{"formula": "tetragonal Nb₅Ti₂", "sg": "I4/mmm, No. 139", "xc": "r2SCAN meta-GGA", "formation enthalpy [eV atom⁻¹]": 0.03}
{"formula": "tetragonal Sn₅SbTe₄", "sg": "I4/mmm, No. 139", "xc": "r2SCAN meta-GGA", "formation enthalpy [eV atom⁻¹]": -0.19}